Simulation summary

[r2SCAN, harmonic] C14 Laves phase Au₂K (space group P6₃/mmc, no. 194): 1D u_rms(Au) at 298 K (r2SCAN) = 0.109 Å
[r2SCAN, harmonic] fluorite-type In₂Au: 1D u_rms(Au) at 298 K (r2SCAN) = 0.113 Å